compound; space group; system; theory; remark; result
wurtzite AlN; -; yttrium–vacancy defect pair (YAl–VN), charge -2, spin 1/2, about Cs symmetry, nucleus: Y with 4 N at 2.22 to 2.90 Å, part of the defect and with the most spin; DFT-HSE06; "hardly checked against measurements for such a metal; the orbital term is left out, and may be large; the isotropic part lacks core polarization"; "⁸⁹Y HFC principal value (smallest in magnitude) -5.64 MHz; ⁸⁹Y hyperfine A-tensor eigenvalue of second-largest magnitude -11.6 MHz; largest-magnitude principal value of the ⁸⁹Y hyperfine tensor -46.1 MHz"
aqueous cleavage of the Sn-O bond of Sn(OH)3-OIn(OH)2(H2O) (a cluster model of an oxide of In, Ga, Zn or Sn, such as IGZO or ITO) by oxalic acid; -; 3 additional explicit water molecules, 1 M etchant, pathway in which the metal first binds the incoming group; ωB97M-V/C-PCM//B3LYP-D4; "this method missed its lab check; the metal has fewer neighbors than in many solids, so may react far more easily than its film; the metal may hold too few waters; ωB97M-V's barriers on metals are below measured ones; forms with a further bridge, which can be much lower, were left out"; "overall free-energy barrier ΔG‡ (25 °C, largest climb from the reactants or any earlier minimum) 61.1 kJ mol⁻¹; per-bond log10 TST rate (rate in s⁻¹) for 1 M etchant at T = 25 °C 2.1"
Rh(C2H4)2(acac) adsorbed on Rh(111) precovered with 7.6 O per nm²; -; 1.57 nm² cell, acac: acetylacetonate; rev-vdW-DF2; the layer has a lower arrangement that the search missed; "total net Bader charge summed over the adsorbate atoms 0.58 e; ΔWF on adsorption -1.26 eV; highest harmonic vibrational frequency of the adsorbate 3131 1/cm"
bare W(110); -; C atom (bonded to 2 H and C, and to 2 W of the surface) of intact adsorbed C2H4, coverage 0.88 per nm²; r2SCAN ΔSCF on r2SCAN+rVV10 geometries; its lab check passed, but had no case like this; C 1s binding energy (referenced to the Fermi level, calibrated to one measured line) 284.09 eV
Si(100)-(2×1), with one Br on each dimer atom; -; "etch step (*Si)2SiBr2 + Br2(g) → (*Si)SiBr3 + *SiBr (Br2 breaking the Si-Si back bond; once the site has reacted with 1 Br2), 1.18 nm² cell"; HSE06-D3(BJ)//r2SCAN+rVV10; "r2SCAN+rVV10 missed its lab check on barriers; a higher saddle may lie on the way; a ligand bridges two atoms, which the equation doesn't show; a lower path may exist; includes the strain of a crowded layer; one ligand starts as a bridge to another atom; other bonds change too; the saddle covers only a later part of the step; the saddle covers only part of the step"; energy barrier for the back reaction 2.38 eV
Nb1 Si2; P6222; lithium substitutional on niobium (LiNb), chemical potentials bounded by the elemental phases or spontaneous vacancy formation, competing compounds not considered; PBEsol on r2SCAN geometries; not checked against measurements; "defect formation energy of dissolved Li, Nb-rich chemical potentials, bulk Li reference 2.51 eV; defect formation energy of dissolved Li, Si-rich chemical potentials, bulk Li reference 0.53 eV"
N1 Ta2; P-31m; hafnium substitutional on tantalum (HfTa); DFT-r2SCAN; not checked against measurements; solution energy of Hf relative to bulk Hf and bulk Ta -0.69 eV
Ta; Im-3m; interstitial P, under 1 bar each of PH3 and H2, if no compound forms; r2SCAN+rVV10 on rescaled r2SCAN geometries; "not checked against measurements; beyond the dilute limit, so only a formal value"; "log₁₀ solubility of P (P/host atomic ratio) at 100 °C 1.8; log₁₀ solubility of P (P/host atomic ratio) at 400 °C 1.4; log₁₀ solubility of P (P/host atomic ratio) at 800 °C 1.3"
low-density a-InGaZnO4 (ρ = 5.24 g/cm³); -; "O atom (bonded to 2 In and 1 Zn; 2.94 Å from the defect) at an O vacancy holding two H (charge 0; as two H on metals; the missing O was bonded to 1 In, 1 Ga and 1 Zn; nearest metals Ga at 1.7 Å, Zn at 2.0 Å, In at 2.6 Å, Zn at 3.0 Å and In at 3.6 Å)"; DFT-r2SCAN; "not checked against measurements; a learned potential made the glass; includes a lasting rearrangement of the glass; with the core hole its sign may differ"; "O 1s binding energy shift in the initial-state approximation, relative to the O mean in the pristine film 0.52 eV; change in the atom's initial-state O 1s binding energy on introducing the defect 0.51 eV"
perovskite-phase BaTiO3 with 1 scandium and 1 niobium co-substituted for titanium in every 8 formula units; -; lowest-energy config. found, stress = 0, SG Cm; DFT-PBEsol; not checked against measurements; "lowest non-acoustic phonon frequency at the gamma point (40-atom cell, LO-TO splitting omitted) 93 1/cm; frequency of the hardest optical Γ mode in the 40-atom cell with no LO-TO correction 794 1/cm"
CuCl(110); -; reaction Cu* + Cl* + H2(g) → CuH* + HCl(g) at a top Cu atom (originally bonded to 3 Cl), 1.60 nm² cell; rev-vdW-DF2//r2SCAN+rVV10; "not checked against measurements; the whole slab distorted, so it may not be the real surface"; energy of reaction for ligand uptake 0.44 eV
InAs (F-43m) with Sb on 3.12% of the As sites (5.6×10²⁰ cm⁻³); -; periodic array of neutral dopants, at the undoped r2SCAN+rVV10 lattice, no spin-orbit coupling; TASK on r2SCAN geometries; not checked against measurements; number of itinerant carriers in the host bands per dopant 0.00
dissociation of adsorbed OCFO into adsorbed CO2 and F on Cu(111); -; -; harmonic transition-state theory on rev-vdW-DF2; this method missed its lab check on barriers; "200 °C forward rate constant, log10(k/s⁻¹) 8.1; 300 °C forward rate constant, log10(k/s⁻¹) 9.1; 400 °C forward rate constant, log10(k/s⁻¹) 9.8; log10 kb (s⁻¹ per site, unit coverages) at 300 °C 5.4"
bare (001) surface of C54-TiSi2; -; "surface Ti atom (bonded to H and 8 Si, and to C of the adsorbate; level with the adsorbate-free surface's top heavy atom) beside intact adsorbed dicobalt hexacarbonyl tert-butylacetylene, surface coverage 0.64 nm⁻²"; r2SCAN ΔSCF on r2SCAN+rVV10 geometries; "its lab check passed, but had no case like this; the thin slab distorts; the surface is metastable, as it has a lower form; partly dissociated, with a bond stretched by over 18%; its calibration, in a metal, may not carry over"; Ti 2p3/2 binding energy (referenced to the Fermi level, calibrated to one measured line) 453.75 eV
Al3 Ta1; I4/mmm; D0₂₂-type, tensile strain along [111] with all other stress components relaxed; DFT-PBEsol; -; "tensile Cauchy stress σ at a strain of 1% 2.57 GPa; tensile Cauchy stress σ at a strain of 2.5% 6.10 GPa; tensile Cauchy stress σ at a strain of 5% 11.1 GPa; tensile Cauchy stress σ at a strain of 7.5% 15.2 GPa; tensile Cauchy stress σ at a strain of 10% 18.1 GPa; tensile Cauchy stress σ at a strain of 12.5% 19.8 GPa"
Ge(111):H (1 H per topmost Ge); -; ordered monolayer of the alkyne C12H5F17 (Ge-H* + R-C≡CH → Ge-CH=CHR*, R = 1H,1H,2H,2H-perfluorodecyl), Γ = 2.89 molecules nm⁻², 2/cell; BEEF-vdW on rev-vdW-DF2 geometries; not checked against measurements; energy change per molecule on reaction of the gas with the uncoated surface (negative if energy is released) -2.65 eV
gaseous CF3COOH; -; name: trifluoroacetic acid; binary-encounter-Bethe (BEB) theory on G0W0 levels//ωB97X-D3(BJ); this method missed its lab check; total electron-impact ionization cross section at the peak 9.62 Å²
amorphous phase of In-Ga-Zn-O with 1:2:1 cation stoichiometry; -; "O atom (bonded to 1 In, 1 Ga and 1 Zn; 3.78 Å from the defect) at an O vacancy holding one H (charge +1; as H on metal; the missing O was bonded to 1 In and 2 Ga; nearest metals Ga at 1.7 Å, In at 2.7 Å, Ga at 2.9 Å, Ga at 3.0 Å and Zn at 3.1 Å)"; LAK on r2SCAN geometries; "such values missed their lab check; a learned potential made the glass"; ¹⁷O quadrupole coupling constant (C_Q) -4.56 MHz
amorphous phase of In-Ga-Zn-O with 2:3:1 cation stoichiometry; -; pristine structure from quench run 7; r2SCAN ΔSCF; "such values missed their lab check; a learned potential made the glass"; "Δ(ΔBE) vs. crystalline In2O3 (mean O 1s BE minus mean In 3d BE) 0.10 eV; change in the site-averaged binding-energy spacing ΔEB(O 1s − Ga 2p) on going from crystalline β-Ga2O3 to the sample -0.28 eV; Δ(ΔBE) vs. crystalline ZnO (mean O 1s BE minus mean Zn 2p BE) -0.28 eV"
orthorhombic GeSe; -; tellurium substitutional on selenium (TeSe); DD-RSH-CAM; -; only thermodynamically stable charge state 0.00 e
P_Ti substitutional defect in amorphous Ti38B25N37; -; averaged over sites; RPBE on r2SCAN geometries; "not checked against measurements; a learned potential made the glass; only 1 site gave a value; sites were chosen for an easy hop of the host's atom"; "binding energy of the solute–V_Ti pair at neighbouring sites (positive = bound) 0.87 eV; excess activation energy of vacancy-mediated hopping over Ti's own (hop barrier difference less vacancy binding) -0.25 eV"
cubic Y2O3; Ia-3; Ge on Y's site next to interstitial H, charge 0, on the Y site with 6 O at 2.28 Å, atom: Ge with 3 O at 1.89 to 2.00 Å, part of the defect; DFT-r2SCAN; -; QTAIM atomic charge of Ge in the ground state 1.32 e
SrO-terminated (001) surface of tetragonal SrTiO3, bare before adsorbing 7.4 HF per nm²; -; 1.21 nm² surface cell; r2SCAN+rVV10; a rebuilt layer, which a real surface needn't reach; "initial-state mean Bader charge of the surface oxygen atoms that go on to bond 1 added H -1.39 e; ⟨q_Bader⟩ after modification, surface O coordinated by 1 added H -1.38 e; mean length of the intact back bonds to Sr, Ti before the modification (surface O bonded to 1 H of the added atoms) 2.528 Å; mean length of the intact back bonds to Sr, Ti after the modification (surface O bonded to 1 H of the added atoms) 2.521 Å"
monoclinic ZrO2; -; carbon–carbon defect pair (CO–CO), charge +1, spin 1/2, on the O site with 3 Zr at a mean 2.09 Å and the O site with 3 Zr at a mean 2.09 Å, about C1 symmetry, nucleus: Zr with 6 O at 2.04 to 2.29 Å and 1 C at 2.36 Å, 3.27 Å from the atom with the most spin; DFT-HSE06; not checked against measurements; "⁹¹Zr quadrupole coupling constant CQ -26.6 MHz; EFG asymmetry (Vxx − Vyy)/Vzz 0.59"